When rhombohedral Pt3PO4F3 (R3, #146) is calculated with vdW-DF-cx, the effective mass of electrons is 0.93 m₀.
When rhombohedral RbLiTa2O6 (R3m, #160) is calculated with mBJ, the effective mass of electrons is 0.85 m₀.
When monoclinic In2GeSiO7 (C2/m, #12) (ordered, space group C2/m, 100% unlike pairs) is calculated with r2SCAN, the effective mass of electrons is 0.32 m₀.
We ran r2SCAN+rVV10 on In6AlN7 (C2/m) and found that its effective mass of electrons is 0.12 m₀.
When AgGaSeTe (Cc) (-1.2% biaxial strain in the (001) plane) is calculated with PBEsol (remark: doubtful: the gap is so narrow that the bands may be inverted), the effective mass of electrons is 0.04 m₀.
When monoclinic GeSi5N8 (Pm, #6) (under biaxial strain of -1% in the (010) plane) is calculated with GFN1-xTB (tight binding), the effective mass of electrons is 0.86 m₀.
When rhombohedral Cs2HfCl3I3 (R3m, #160) is calculated with PBE (remark: doubtful), the effective mass of electrons is 1.64 m₀.
We ran PBE on rhombohedral MgCdSiGeO6 (R3, #146) (under biaxial strain of +1.5% in the (0001) plane) and found that its effective mass of electrons is 0.29 m₀.
We ran PBEsol on monoclinic Pb6SeTe5 (P2/m, #10) (+4.5% shear deformation between [100] and [001]) (remark: doubtful: the gap is so narrow that the bands may be inverted) and found that its effective mass of electrons is 0.12 m₀.
When monoclinic Cd8S3Se5 (C2/m, #12) is calculated with mBJ (remark: doubtful), the effective mass of electrons is 0.24 m₀.
When monoclinic SnGe3SeTe3 (Cm, #8) (under biaxial strain of +2% in the (001) plane) is calculated with AM05, the effective mass of electrons is 0.19 m₀.
When orthorhombic GaSc5N6 (Amm2, #38) (under biaxial strain of -0.5% in the (001) plane) is calculated with r2SCAN, the effective mass of electrons is 0.52 m₀.
When tetragonal CdZnS2 (P-4m2, #115) (constrained to the CdZnSe2 lattice) is calculated with PBE, the effective mass of electrons is 0.11 m₀.
When a nanosheet of MoSe2 (molybdenum diselenide) (biaxially strained in plane by +1.5%) is calculated with LDA, the effective mass of electrons is 0.46 m₀.
We ran PBE on a sheet of GeSnS2Se2 (+2.4% biaxial strain in its plane) and found that its effective mass of electrons is 0.32 m₀.
We ran LDA on rhombohedral Ba2LaSbO6 (R-3, #148) (under biaxial strain of +1% in the (0001) plane) and found that its effective mass of electrons is 0.66 m₀.
We ran LDA on antifluorite Rb2Se (Fm-3m) and found that its effective mass of electrons is 0.29 m₀.
We ran optB88-vdW on Sr2TiSnO6 (I4/m) (-1.2% biaxial strain in the (001) plane) and found that its effective mass of electrons is 0.53 m₀.
When Zn2Cd4SeTe5 (Pmm2) (+2.4% biaxial strain in the (010) plane, other dimensions held) is calculated with r2SCAN, the effective mass of electrons is 0.09 m₀.
We ran PBE on InGa3P4 (R3m) (+1.2% uniaxial strain along [1-100]) and found that its effective mass of electrons is 0.08 m₀.
We ran r2SCAN on calcite-type strontium carbonate (-1.5% strain applied along the [1-100] axis) and found that its effective mass of electrons is 0.70 m₀.
We ran rev-vdW-DF2 on orthorhombic Bi2Se3 (bismuth triselenide) (Pnma, #62) and found that its effective mass of electrons is 0.26 m₀. In the lab, Bi2Se3 (R-3m) shows an electron mass of 0.16 m_e (density-of-states, from transport, extrapolated to band edge).
We ran SCAN on Li4TeSeO8 (Amm2) (-3% biaxial strain in the (001) plane) and found that its effective mass of electrons is 0.70 m₀.
When GeSi7C8 (P3m1) is calculated with PBEsol, the effective mass of electrons is 0.34 m₀.